Computed values

Formula, Space group, Case, Method, Result
tetragonal Ti2Pt2In(100), P4/mbm, slab thickness = 7.4 Å, r²SCAN, mean nearest-neighbour distance 2.623 Å; separation of the film's two opposite outermost atomic planes 5.581 Å; shortest interatomic distance 2.549 Å
alpha-Ti, -, "Co_Ti center, on 1 of 36 sublattice sites", r²SCAN, electronic density of states near the Fermi level (within about 0.4 eV) 1.196 states/eV per atom